## a-In–Ga–Zn–O with cation ratio In:Ga:Zn = 1:4:1, O atom (bonded to 1 In and 2 Ga; 2.76 Å from the defect) at an O vacancy (charge 0; the missing O was bonded to 3 Ga; nearest metals Ga at 1.4 Å, Ga at 1.7 Å, Ga at 2.4 Å, Ga at 3.5 Å and In at 3.6 Å)
r2SCAN results
remark: such values missed their lab check; a learned potential made the glass
¹⁷O NMR quadrupolar coupling parameter C_Q: 3.53 MHz
η (EFG): 0.59

## the reactant complex of the gas-phase ligand exchange TiHCl3 + BH3 → TiH2Cl2 + BH2Cl, singlet
r²SCAN-D4//ωB97X-D3(BJ) results
remark: not checked against measurements
relative enthalpy ΔH at 298 K (isolated reactants taken as zero): -204.5 kJ/mol

## tetragonal (P4mm) PbZr0.5Ti0.5O3(001) sandwiched between short-circuited Ir(001) electrodes, 17 cation planes thick, ending in PbO, ordered alloy, fcc Ir strained to fit the film, abrupt single-domain model
TASK on r²SCAN+rVV10 geometries results
remark: the same calculation in r2SCAN+rVV10 missed its lab check; includes any change in the interface's bonding
electron barrier change ΔΦn upon polarization switching (away from the electrode minus toward it): -0.08 eV

## the reaction Pt(MeCp)(CH3)3* + H* → Pt(CH3)3* + MeCpH* on Pt(111), MeCpH: 1-methylcyclopentadiene
harmonic transition-state theory on r²SCAN+rVV10//rev-vdW-DF2 results
remark: the same calculation in rev-vdW-DF2 missed its lab check on barriers; only an estimate, as no saddle converged
200 °C forward rate constant per site at unit coverages, log10(k/s⁻¹): 6.2
300 °C forward rate constant per site at unit coverages, log10(k/s⁻¹): 7.4
400 °C forward rate constant per site at unit coverages, log10(k/s⁻¹): 8.3
log10(k_rev/s⁻¹) at 300 °C, per site at unit coverages: -10.6

## rock salt ZnO with Na on 16.7% of the cation sites and Y on 16.7% of the cation sites, stress-free, one quasi-random Zn32Na8Y8O48 cell
r²SCAN+rVV10 results
remark: not checked against measurements
lattice parameter a: 4.422 Å

## tantalum disilicide (TaSi2) (P6_222, #180), substitutional Y impurity at the Si site
RPBE on r²SCAN geometries results
remark: not checked against measurements
dissolution energy of Y with elemental bulk Y and Si as reference states: 3.01 eV

## cubic yttrium sesquioxide (Ia-3, #206), complex formed by a substitutional N impurity at the O site and an O-site vacancy, charge +2, spin 1/2, about C1 symmetry, nucleus: O with 4 Y at 2.21 to 2.34 Å, 3.28 Å from the atom with the most spin
r²SCAN on HSE06 geometries results
electric quadrupole interaction constant eQV_zz/h of O-17: -0.95 MHz
∫(ρ↑ − ρ↓) dV over the atom's Voronoi cell: 0.013 electrons

## a-SiO2 surface at a coverage of 4.1 F nm⁻², etch step (*O)3SiF + HF(g) + HF(g) → (*O)2SiF2 + *OH + HF(g) (HF breaking the Si-O back bond, with a second HF as the proton's relay), at the Si that starts bonded to F at 1.56, O at 1.61, O at 1.62 and O at 1.64 Å, whose 1.64 Å bond breaks, 1.45 nm² cell
HSE06-D3(BJ)//r²SCAN+rVV10 with a ωB97M-V cluster correction results
remark: r2SCAN+rVV10 missed its lab check on barriers; one patch of a glass that a learned potential made; one site of one small amorphous model; the surface is metastable, as it has a lower form
E_act (adsorbed reactants → TS): 1.03 eV
ΔETS vs. isolated reactants: 0.39 eV
energy barrier for the back reaction from the adsorbed product complex: 1.92 eV
max(E_later − E_earlier) over all pairs of states on the reaction pathway, desorption included: 1.03 eV

## monoclinic HfO2(-111), initially bare, with O replaced by 2 Cl at 5.3 per nm², recoil ejection of HfCl3 from the surface, kick along the outward normal to the group HfCl3 as a whole, which has 3 Hf-Cl bonds to the surface and whose Hf lies 1.59 Å below the highest atom, 1.31 nm² cell at 0 K
r²SCAN+rVV10 on r²SCAN geometries results
remark: not checked against measurements
energy to remove a neutral HfCl3 fragment to infinity without any relaxation: 6.70 eV

## the reaction SiH2I2* → SiH2I* + I* on Si-terminated C54-TiSi2(111) precovered with 5.9 I per nm², 1.36 nm² cell
harmonic transition-state theory on optB88-vdW//rev-vdW-DF2 results
remark: the same calculation in rev-vdW-DF2 missed its lab check on clean surfaces' barriers; the surface itself rearranges; the layer has a lower arrangement that the search missed
log10(k_rev/s⁻¹) at 300 °C, per site at unit coverages: 0.7

## hexagonal La2O3(0001) hydroxylated to 10.0 OH groups/nm², surface O atom (bonded to 2 La, and to Zr of the adsorbate; 0.2 Å below the adsorbate-free surface's top heavy atom; one of 2 alike) beside the adsorbed product of the step O-H* + O-Zr(NEtMe)3* → (O)2Zr(NEtMe)2* + HNEtMe (earlier: Zr(NEtMe)4 binds at O-H and loses NEtMe as HNEtMe), coverage 0.83 per nm²
HSE06 ΔSCF on r²SCAN+rVV10 geometries results
remark: its lab check passed, but had no case like this; one of several forms of this termination; the surface is metastable, as it has a lower form; the product may have lower forms; a little less sure, as it converged slowly
O 1s binding energy (referenced to the vacuum level of the adsorbate-free surface, calibrated to one measured line): 532.38 eV

## one CO molecule on free-standing graphene with a six-atom pore (one ring), dissociated and chemisorbed
r²SCAN+rVV10 results
remark: one such state, which may not be the lowest
maximum atomic displacement in the sheet: 0.31 Å